Simulation summary

NbZr₄N₅ in C2/m, monoclinic by r2SCAN -> density of states within about 0.4 eV of the Fermi level 0.323 states/eV per atom
BiSbSeTe₂ in Pm, monoclinic by PBE+D3(BJ) -> formation energy -0.2 eV/atom
SnTiPb₂O₆ in P4mm, tetragonal, Bi atom occupying a Sn lattice site (Bi(Sn)), 1 in 4 by PBE -> substitution energy 2.3 eV
MnV₃Ta₂ in R3̄m, rhombohedral by PBEsol -> lattice constant a 4.972 Å, lattice constant c 11.89 Å
ZnTe (zinc telluride), (101̄0) slab, about 7 Å thick, with Se for the outermost Te by HSE06@PBE -> ionization potential 6.2 eV
Al₂GaInO₆ in R3, rhombohedral by GLLB-SC -> calculated widest gap near the Fermi level 5.673 eV, calculated gap between filled and empty levels 5.673 eV
hexagonal moly disilicide(112̄0) slab, 8.4 Å film by PBE -> work function 4.3 eV [measured: MoSi2 (I4/mmm): work function = 4.73 eV]
Zr3VO8 in Immm, (001) surface, 3.4 Å film by PBE (remark: doubtful) -> magnetic moment 0.1 μB/atom
Pt₅S₅Se₃Te₂ in Cm, monoclinic, Bi atom occupying a Pt lattice site (Bi(Pt)) (next to 1 S, 3 Se and 2 Te), 20% Bi by PBE+D3(BJ) -> lattice constant a 22.80 Å, lattice constant b 3.687 Å, lattice constant c 8.474 Å, mean distance from the doped site to its 6 nearest neighbours 2.934 Å, change in volume per atom 10.55 %
Sn₄Pt in C2/c, monoclinic, neutral interstitial O atom (Oᵢ), 30-atom cell, Sn-rich by PBEsol -> formation energy -1.6 eV
tetragonal silicon(IV) sulfide in I4̄2d, tetragonal by PBE -> bulk modulus 25 GPa
SnHfO₄(100) slab in Cmmm, orthorhombic, 10.1 Å film by PBEsol -> ionization potential 7.3 eV
Pb5S4Se in R-3m, (11-20) surface, 6.3 Å film by PET-OMat-S (machine-learned potential) -> surface energy 0.5 J/m2
15R-carborundum, P atom occupying a C lattice site (P(C)) (site 1 of 5), 1 in 20 by PBE (remark: doubtful: it includes the strain energy of another functional's geometry) -> substitution energy 2.6 eV
CaB6 in Pm-3m by LDA (remark: doubtful: it includes the strain energy of another functional's geometry) -> formation energy -0.4 eV/atom [measured: formation enthalpy = -28.6 kcal/mol, or -0.177 eV/atom (298 K)]
Sc3YAl2N6 in Pmm2, O substituting for N (site 3 of 6), 16.7% O by PBEsol -> calculated widest gap near the Fermi level 0.576 eV, calculated gap between filled and empty levels 0.000 eV